Calculated properties

Calculations on phosphorus replacing nitrogen in 2H-AlN (charge state 0, defect concentration 1×10²⁰ cm⁻³, orientational average) with HSE06 (partly with r2SCAN force constants) + T-matrix and Boltzmann transport (remark: the same calculation in r2SCAN missed its lab check) yield a κ_lat at 300 K with the defects modeled as pure mass disorder of 290 W/m·K and a phonon thermal conductivity at 300 K with defect-induced force-constant changes but no mass difference of 208 W/m·K.